We ran r2SCAN on r2SCAN+rVV10 geometries on 2H-stacked WS2 (P63/mmc) in which bromine substitutes for 2.08% of the sulfur atoms (impurity density 7.7×10²⁰ cm⁻³) (bulk layered crystal, periodic array of neutral dopants, at the undoped r2SCAN+rVV10 lattice, no spin-orbit coupling) (remark: not checked against measurements; its carriers are neither clearly free nor bound) and found that its shift on doping of the fourth-lowest level into which the conduction band edge splits is 0.008 eV and its spectral weight of the fourth-lowest level into which the conduction band edge splits is 24 %.
When 4H-SiC (P63mc) with Bi on 6.25% of the C sites (3.0×10²¹ cm⁻³) (periodic array of neutral dopants, site beside 4 Si (hexagonal), at the undoped r2SCAN lattice, site symmetry 3m, no spin-orbit coupling) is calculated with TASK on r2SCAN geometries (remark: not checked against measurements; another form is close in energy, and other methods may prefer it; the conduction band edge is ill-defined), the shift on doping of the fourth-lowest level into which the conduction band edge splits (minority spin) is 0.477 eV and the spectral weight of the fourth-lowest level into which the conduction band edge splits (minority spin) is 26 %.
When P63mc 4H-SiC with 6.25% As occupancy of the C sublattice (3.0×10²¹ cm⁻³) (periodic array of neutral dopants, site beside 4 Si (hexagonal), at the undoped r2SCAN lattice, site symmetry 3m, no spin-orbit coupling) is calculated with HSE06 on r2SCAN geometries (remark: not checked against measurements; another form is close in energy, and other methods may prefer it; its carriers are neither clearly free nor bound; the conduction band edge is ill-defined), the shift on doping of the fourth-lowest level into which the conduction band edge splits is 0.234 eV and the spectral weight of the fourth-lowest level into which the conduction band edge splits is 21 %.
We ran LAK on r2SCAN geometries on P63mc 4H-SiC with 6.25% Te occupancy of the Si sublattice (3.0×10²¹ cm⁻³) (periodic array of neutral dopants, site beside 4 C (quasi-cubic), at the undoped r2SCAN lattice, site symmetry m, no spin-orbit coupling) (remark: not checked against measurements; its carriers are neither clearly free nor bound; the conduction band edge is ill-defined) and found that its shift on doping of the fourth-lowest level into which the conduction band edge splits is 0.041 eV and its spectral weight of the fourth-lowest level into which the conduction band edge splits is 19 %.
When Br-doped 2H-MoS2 (P63/mmc, 6.25% of S sites substituted, 2.3×10²¹ cm⁻³) (bulk layered crystal, periodic array of neutral dopants, at the undoped r2SCAN+rVV10 lattice, no spin-orbit coupling) is calculated with TASK on r2SCAN+rVV10 geometries (remark: not checked against measurements; its carriers are neither clearly free nor bound; the conduction band edge is ill-defined), the shift on doping of the fourth-lowest level into which the conduction band edge splits (majority spin) is 0.056 eV and the spectral weight of the fourth-lowest level into which the conduction band edge splits (majority spin) is 11 %.
When P63mc 4H-SiC with 2.08% Ge occupancy of the C sublattice (1.0×10²¹ cm⁻³) (periodic array of neutral dopants, site beside 4 Si (quasi-cubic), at the undoped r2SCAN lattice, site symmetry 3m, no spin-orbit coupling) is calculated with r2SCAN (remark: not checked against measurements; another form is close in energy, and other methods may prefer it), the shift on doping of the fourth-lowest level into which the conduction band edge splits is 0.229 eV and the spectral weight of the fourth-lowest level into which the conduction band edge splits is 12 %.